Task: estimate the PET-OMat-S (machine-learned potential) result for gadolinium ditelluride (GdTe2) in No. 129 (+2% uniaxial deformation along [001], cell otherwise fixed).
Answer: energy relative to the unstrained cell 3.318 meV/atom and uniaxial stress, positive in tension 1.706 GPa

Task: estimate the PET-MAD-S 1.6+D3(BJ) (machine-learned potential) result for YTaO4 in Cmc21 (+1.5% uniaxial strain along [001]).
Answer: energy relative to the unstrained cell 1.621 meV/atom and uniaxial stress, positive in tension 2.794 GPa

Q: What does PET-OMAD-S (machine-learned potential) give for ZrTi2C3 in Immm (+3.6% shear strain between [100] and [001])?
A: The energy relative to the unstrained cell is 8.509 meV/atom and the shear stress is 7.029 GPa.

Task: estimate the Stillinger-Weber (force field) result for CdHgZn2S4 in No. 121 (+2% uniaxial deformation along [001], cell otherwise fixed).
Answer: energy relative to the unstrained cell 2.576 meV/atom and uniaxial stress, positive in tension 1.826 GPa

Task: estimate the PET-OMat-S (machine-learned potential) result for Ta7V in Pmmm (+0.8% biaxial strain in the (100) plane).
Answer: energy relative to the unstrained cell 1.237 meV/atom and mean in-plane stress, positive in tension 1.350 GPa

Task: estimate the DFT (r2SCAN) result for B-tantalum pentoxide ((001) in-plane biaxial strain of +0.5%).
Answer: energy relative to the unstrained cell 0.437 meV/atom and mean in-plane stress, positive in tension 1.442 GPa

Q: What does DFT (PBEsol) give for CdAl4As2P2S in No. 6 (+1.5% equibiaxial strain in (001), other strain components zero)?
A: The energy relative to the unstrained cell is 5.243 meV/atom and the mean in-plane stress, positive in tension is 2.543 GPa.

Q: What does EAM (force field) give for Co2NiAl5 in I4mm (-1.2% uniaxial strain along [100])?
A: The energy relative to the unstrained cell is 1.162 meV/atom and the uniaxial stress, positive in tension is -2.522 GPa.

Task: estimate the SevenNet-0 (machine-learned potential) result for 2H-copper aluminum oxide in No. 194 (+1.5% equibiaxial strain in (10-10), other strain components zero).
Answer: energy relative to the unstrained cell 6.873 meV/atom and mean in-plane stress, positive in tension 6.935 GPa

Q: What does PET-OMat-S (machine-learned potential) give for hexagonal Gd2O3 in P-3m1 (-1.6% biaxial strain in the (11-20) plane)?
A: The energy relative to the unstrained cell is 4.153 meV/atom and the mean in-plane stress, positive in tension is -2.826 GPa.

Q: What does PET-OMat-S+D3(BJ) (machine-learned potential) give for Ba3ZrTi2O9 in No. 38 (+1% equibiaxial strain in (001), other strain components zero)?
A: The energy relative to the unstrained cell is 2.921 meV/atom and the mean in-plane stress, positive in tension is 3.342 GPa.

Task: estimate the rev-vdW-DF2 result for ordered In0.5Al0.5Sb in No. 160 ((0001) in-plane biaxial strain of +1%).
Answer: energy relative to the unstrained cell 1.846 meV/atom and mean in-plane stress, positive in tension 0.874 GPa

Q: What does WC give for 3R-CuCNS ((10-10) in-plane biaxial strain of -3%)?
A: The energy relative to the unstrained cell is 12.86 meV/atom and the mean in-plane stress, positive in tension is -3.990 GPa.

Q: What does r²SCAN+D3(BJ) give for C10H24P2O4 in No. 12 (+2% uniaxial deformation along [001], cell otherwise fixed)?
A: The energy relative to the unstrained cell is 0.319 meV/atom and the uniaxial stress, positive in tension is 0.234 GPa.

Q: What does SevenNet-0 (machine-learned potential) give for Ba3Nb2SnO9 in No. 164 (+2% equibiaxial strain in (10-10), other strain components zero) (remark: doubtful: this method may have relaxed the cell to another structure than the given one)?
A: The energy relative to the unstrained cell is -5.922 meV/atom and the mean in-plane stress, positive in tension is -2.389 GPa.

Task: estimate the DFT (PBEsol) result for K4NiPdS4 in No. 12 ((001) in-plane biaxial strain of -1.2%).
Answer: energy relative to the unstrained cell 1.368 meV/atom and mean in-plane stress, positive in tension -0.731 GPa

Q: What does DFT (LDA) give for CrAl3 in No. 139 (ε_[001] = +2%, uniaxial) (remark: not the ground state)?
A: The energy relative to the unstrained cell is 2.803 meV/atom and the uniaxial stress, positive in tension is 3.480 GPa.

Q: What does PET-OMat-S (machine-learned potential) give for Pb4SrTe5 in R-3m (+1.6% biaxial strain in the (0001) plane, other dimensions held)?
A: The energy relative to the unstrained cell is 4.497 meV/atom and the mean in-plane stress, positive in tension is 1.194 GPa.

Task: estimate the DFT (PBEsol) result for Cu2CdSiSe2Te2 in No. 42 (-2.25% equibiaxial strain in (100), other strain components zero).
Answer: energy relative to the unstrained cell 12.75 meV/atom and mean in-plane stress, positive in tension -3.575 GPa

Task: estimate the BEEF-vdW result for HfTiGe2O8 in No. 44 ((001) in-plane biaxial strain of +0.75%).
Answer: energy relative to the unstrained cell 0.999 meV/atom and mean in-plane stress, positive in tension 2.280 GPa

Task: estimate the DFT (LDA) result for RaCrS2 in No. 129 (+4.5% equibiaxial strain in (001), other strain components zero).
Answer: energy relative to the unstrained cell 47.37 meV/atom and mean in-plane stress, positive in tension 6.436 GPa

Task: estimate the PET-MAD-S 1.6 (machine-learned potential) result for TaSiC2 in P3m1 (+1.6% biaxial strain in the (0001) plane, other dimensions held).
Answer: energy relative to the unstrained cell 8.393 meV/atom and mean in-plane stress, positive in tension 6.660 GPa

Q: What does DFT (LDA) give for CdI2-type silicon disulfide in No. 164 (+6.75% shear deformation between [0001] and [1-100])?
A: The energy relative to the unstrained cell is 2.372 meV/atom and the shear stress is 0.542 GPa.

Task: estimate the PET-OMAD-S (machine-learned potential) result for boron antimonide (BSb) in No. 136 (+2.4% shear deformation between [110] and [001]).
Answer: energy relative to the unstrained cell 1.899 meV/atom and shear stress 1.359 GPa